Computed values

W (110), bare, reaction Mo(NMe2)4 → Mo(NMe2)3* + NMe2* (Mo(NMe2)4 = tetrakis(dimethylamido)molybdenum) at a full inhibitor layer of aniline (bound by aniline → C6H6N* + ½ H2; 2.0 per nm²), 1.48 nm² supercell, gas pressure 10 Pa by transition-state theory on rev-vdW-DF2//r2SCAN+rVV10 (remark: not checked against measurements; a product has no bond to the surface, and might desorb; its electronic state is in doubt; the product can fall back, so it assumes a further step that takes 1 s; with estimated vibrations) -> lg(r_net / s⁻¹) per site, competing pathways excluded, T = 150 °C -21.9, lg(r_net / s⁻¹) per site, competing pathways excluded, T = 250 °C -20.1, lg(r_net / s⁻¹) per site, competing pathways excluded, T = 350 °C -19.7
a-Si3N4 surface bearing 4.3 NH2 groups and 4.3 NH groups per nm², reaction N-H* + Ru(EtCp)(dmpd) → N-Ru(dmpd)* + EtCpH (Ru(EtCp)(dmpd) = (2,4-dimethylpentadienyl)(ethylcyclopentadienyl)ruthenium) at a full inhibitor layer of butanal (bound by butanal → C4H8O*; 0.9 per nm²), 1.16 nm² supercell, gas pressure 10 Pa by transition-state theory on r2SCAN+rVV10 (remark: not checked against measurements; crowded by its periodic images; its edge-sharing tetrahedra may be unusually reactive; one patch of a glass that a learned potential made; the product can fall back, so it assumes a further step that takes 1 s; the slab has a lower form; with estimated vibrations) -> lg(r_net / s⁻¹) per site, competing pathways excluded, T = 150 °C -20.3, lg(r_net / s⁻¹) per site, competing pathways excluded, T = 250 °C -18.4, lg(r_net / s⁻¹) per site, competing pathways excluded, T = 350 °C -15.4
amorphous Ta2O5 with 4.7 OH per nm², reaction O-H* + MoO2Cl2 → O-MoOCl2(OH)* at a full inhibitor layer of ethanol (bound by EtOH + OH* → C2H5O* + H2O; 4.7 per nm²), less one molecule per cell,, 1.27 nm² cell, gas at 10 Pa by transition-state theory on rev-vdW-DF2//r2SCAN+rVV10 (remark: not checked against measurements; one patch of a glass that a learned potential made; the product can fall back, so it assumes a further step that takes 1 s; the slab has a lower form; with estimated vibrations) -> lg(r_net / s⁻¹) per site, competing pathways excluded, T = 250 °C -9.6, lg(r_net / s⁻¹) per site, competing pathways excluded, T = 400 °C -10.6, lg(r_net / s⁻¹) per site, competing pathways excluded, T = 550 °C -11.1
amorphous Al2O3 surface bearing 7.2 OH groups per nm², reaction [C5H7O2]* + Mo(cht)(CO)3 → [C5H7O2]Mo(cht)(CO)2* + CO (Mo(cht)(CO)3 = tricarbonyl(cycloheptatriene)molybdenum) at a full inhibitor layer of acetylacetone (enol) (bound by Hacac + OH* → C5H7O2* + H2O; 3.6 per nm²), less one molecule per cell,, 1.11 nm² supercell, gas pressure 10 Pa by transition-state theory on rev-vdW-DF2//r2SCAN+rVV10 (remark: not checked against measurements; a lower path may exist; from a constrained structure, not a true saddle; one patch of a glass that a learned potential made; the slab has a lower form; the top may be a constrained point on the way into the layer; with estimated vibrations) -> lg(r_net / s⁻¹) per site, competing pathways excluded, T = 150 °C -29.2, lg(r_net / s⁻¹) per site, competing pathways excluded, T = 250 °C -24.0, lg(r_net / s⁻¹) per site, competing pathways excluded, T = 350 °C -20.5
amorphous SiO2 surface bearing 4.1 OH groups per nm², reaction O-H* + HfCp2Cl2 → O-Hf(C5H5)2Cl* + HCl (HfCp2Cl2 = dichlorobis(cyclopentadienyl)hafnium) at a full inhibitor layer of (dimethylamino)trimethylsilane (bound by SiMe3(NMe2) + H* → SiC3H9* + C2H7N; 2.8 per nm²), 1.45 nm² supercell, gas pressure 10 Pa by transition-state theory on ωB97M-V//r2SCAN+rVV10 (remark: not checked against measurements; a higher saddle may lie on the way; one patch of a glass that a learned potential made; the slab has a lower form; with estimated vibrations) -> lg(r_net / s⁻¹) per site, competing pathways excluded, T = 150 °C -29.8, lg(r_net / s⁻¹) per site, competing pathways excluded, T = 250 °C -24.7, lg(r_net / s⁻¹) per site, competing pathways excluded, T = 350 °C -21.3
Cu (111), bare, reaction [C2H3O2]* + MoO2Cl2 → Cl* + [C2H3O2]MoO2Cl* at a full inhibitor layer of acetic acid (bound by AcOH → C2H3O2* + ½ H2; 6.7 per nm²), 1.48 nm² supercell, gas pressure 10 Pa by transition-state theory on optB88-vdW//r2SCAN+rVV10 (remark: not checked against measurements; from a constrained structure, not a true saddle; the product can fall back, so it assumes a further step that takes 1 s; the top may be a constrained point on the way into the layer; with estimated vibrations) -> lg(r_net / s⁻¹) per site, competing pathways excluded, T = 250 °C -8.7, lg(r_net / s⁻¹) per site, competing pathways excluded, T = 400 °C -9.6, lg(r_net / s⁻¹) per site, competing pathways excluded, T = 550 °C -10.1
bare Mo(110), reaction [C5H7O2]* + Mo(NMe2)4 → NMe2* + [C5H7O2]Mo(NMe2)3* (Mo(NMe2)4 = tetrakis(dimethylamido)molybdenum) at a full inhibitor layer of acetylacetone (enol) (bound by Hacac → C5H7O2* + ½ H2; 3.3 per nm²), 1.54 nm² cell, gas at 10 Pa by transition-state theory on optB88-vdW//r2SCAN+rVV10 (remark: not checked against measurements; from a constrained structure, not a true saddle; the final products' energy is unknown; with estimated vibrations) -> lg(r_net / s⁻¹) per site, competing pathways excluded, T = 150 °C -50.5, lg(r_net / s⁻¹) per site, competing pathways excluded, T = 250 °C -41.9, lg(r_net / s⁻¹) per site, competing pathways excluded, T = 350 °C -36.0
Ru (0001), bare, reaction [C4H9S]* + Ru(EtCp)(NC4H4) → EtCp* + [C4H9S]Ru(NC4H4) (Ru(EtCp)(NC4H4) = (ethylcyclopentadienyl)(pyrrolyl)ruthenium) at a full inhibitor layer of butanethiol (bound by BuSH → C4H9S* + ½ H2; 5.7 per nm²), 1.57 nm² supercell, gas pressure 10 Pa by transition-state theory on r2SCAN+rVV10 (remark: not checked against measurements; a structure isn't fully relaxed; an inhibitor lifts off the surface, over an unknown barrier; from a constrained structure, not a true saddle; its electronic state is in doubt; the final products' energy is unknown; with estimated vibrations) -> lg(r_net / s⁻¹) per site, competing pathways excluded, T = 150 °C -65.6, lg(r_net / s⁻¹) per site, competing pathways excluded, T = 250 °C -53.3, lg(r_net / s⁻¹) per site, competing pathways excluded, T = 350 °C -44.9
amorphous HfO2 surface bearing 6.7 OH groups per nm², reaction O-H* + Hf(NMe2)4 → O-Hf(NMe2)3* + HNMe2 (Hf(NMe2)4 = tetrakis(dimethylamido)hafnium) at a full inhibitor layer of butylphosphonic acid (bound by BuPO3H2 + OH* → PC4H10O3* + H2O; 3.3 per nm²), 1.19 nm² supercell, gas pressure 10 Pa by transition-state theory on rev-vdW-DF2//r2SCAN+rVV10 (remark: not checked against measurements; from a constrained structure, not a true saddle; one patch of a glass that a learned potential made; with estimated vibrations) -> lg(r_net / s⁻¹) per site, competing pathways excluded, T = 150 °C -29.4, lg(r_net / s⁻¹) per site, competing pathways excluded, T = 250 °C -25.2, lg(r_net / s⁻¹) per site, competing pathways excluded, T = 350 °C -22.3
Cu2O(100) with 5.6×10¹⁴ cm⁻² bridging OH (copper native oxide model), reaction WCl5 → WCl4* + Cl* (with one of the surface's O pulled off it and onto the W, so that the unit has no bond to the surface), 1.43 nm² supercell, gas pressure 10 Pa by transition-state theory on optB88-vdW//r2SCAN+rVV10 (remark: r2SCAN+rVV10 missed its lab check on sticking probabilities; a lower path may exist; a lower, reacted state exists; an electron probably moves on adsorption; includes a rearrangement of the surface; other bonds change too; the product can fall back, so it assumes a further step that takes 1 s) -> lg(r_net / s⁻¹) per site, competing pathways excluded, T = 150 °C 4.0, lg(r_net / s⁻¹) per site, competing pathways excluded, T = 250 °C 3.7, lg(r_net / s⁻¹) per site, competing pathways excluded, T = 350 °C 3.0, lg(r_net / s⁻¹) per site, competing pathways excluded, T = 450 °C 1.0
bare (100) face of TiN, reaction [C2H3O2]* + Zr(NMe2)4 → NMe2* + [C2H3O2]Zr(NMe2)3* (Zr(NMe2)4 = tetrakis(dimethylamido)zirconium) at a full inhibitor layer of acetic acid (bound by AcOH → C2H3O2* + ½ H2; 5.6 per nm²), less one molecule per cell,, 1.78 nm² supercell, gas pressure 10 Pa by transition-state theory on optB88-vdW//r2SCAN+rVV10 (remark: not checked against measurements; from a constrained structure, not a true saddle; its electronic state is in doubt; the product can fall back, so it assumes a further step that takes 1 s; the top may be a constrained point on the way into the layer; with estimated vibrations) -> lg(r_net / s⁻¹) per site, competing pathways excluded, T = 150 °C -12.8, lg(r_net / s⁻¹) per site, competing pathways excluded, T = 250 °C -13.6, lg(r_net / s⁻¹) per site, competing pathways excluded, T = 350 °C -14.7
amorphous TiO2 surface bearing 4.1 OH groups per nm², reaction O-H* + Hf(NMe2)4 → O-Hf(NMe2)3* + HNMe2 (Hf(NMe2)4 = tetrakis(dimethylamido)hafnium) at a full inhibitor layer of bis(dimethylamino)dimethylsilane (bound by SiMe2(NMe2)2 + H* → SiC4H12N* + C2H7N; 2.0 per nm²), less one molecule per cell,, 1.46 nm² supercell, gas pressure 10 Pa by transition-state theory on rev-vdW-DF2//r2SCAN+rVV10 (remark: not checked against measurements; an unconfirmed saddle; one patch of a glass that a learned potential made; with estimated vibrations) -> lg(r_net / s⁻¹) per site, competing pathways excluded, T = 150 °C 3.4, lg(r_net / s⁻¹) per site, competing pathways excluded, T = 250 °C 1.8, lg(r_net / s⁻¹) per site, competing pathways excluded, T = 350 °C 0.5